First-principles data

With r2SCAN+rVV10, we obtain for the band of the bend of OH bonded to Si (mixed with the Si-O stretch of OH bonded to Si; the lower in wavenumber of 2 such; 3 modes per cell) at the reacting site after the step O-H* + Hf(OMe)4 → O-Hf(OMe)3* + MeOH on (101)-oriented alpha-cristobalite SiO2 with 4.9 Q3 Si-OH surface sites per nm² (1.6 nm² cell) (remark: the product may have lower forms) a share of the named motion in the band of 55 %.